formula, symmetry, case, functional, remark, result
Ir3Cu4Al3, P2/m, -, DFT (r2SCAN), -, shortest nearest-neighbor distance 2.488 angstrom
TcRb2Br2I4, #12, -, rVV10, -, density of states within about 0.2 eV of the Fermi energy 1.340 states/eV per atom
CoPt4, #87, -, DFT-PBEsol, -, mean atomic volume 14.3 Å3/atom
Y2CuSe, R-3m, "La substituting for Y, 1 in 14", r2SCAN+SOC, -, density of states within about 0.4 eV of the Fermi energy 0.708 states/eV per atom
LiAg3I4, I-42m, "neutral Ag vacancy (site 2 of 2), 32-atom cell", DFT (r2SCAN), -, mean outward NN displacement Δr around the defect -0.126 angstrom; displacement d_max of the most displaced host atom 0.148 angstrom
Al4InPAs4, #44, "Ga(Al) (site 2 of 4), 1 in 20", r2SCAN+D3(BJ)-ATM, -, ΔE_sub 0.35 eV
CaRh2GaSi, I4mm, "(100) surface, 8.2 Å film", SevenNet-l3i5 (machine-learned potential), -, E_surf 1.24 J m⁻²
Sb2Se2Te, #166, "W(Sb), 1 in 14", rVV10, -, M_tot per cell 2.955 μ_B; highest spin magnetic moment among all atomic sites 1.428 μ_B
InCdPS, #160, "(11-20) surface, 6.2 Å film", DFT (r2SCAN), -, calculated minimum direct band gap 1.742 eV
Al8GaInAs8Sb2, #6, -, MACE-MPA-0+D3(BJ) (machine-learned potential), -, longitudinal wave velocity of the polycrystalline aggregate 5.206 km s⁻¹; isotropic aggregate V_S 2.653 km s⁻¹; Debye temperature from elastic wave velocities 305.5 K
Sn2CuAuPd, -, "(11-20)-oriented film, about 9 Å thick (on the ordered crystal's own axes), with Bi for the outermost Sn", HSEsol, doubtful, vacuum work function 4.46 eV
WInO4, C2/m, -, hybrid DFT (HSE06), -, formation enthalpy -1.87 eV per atom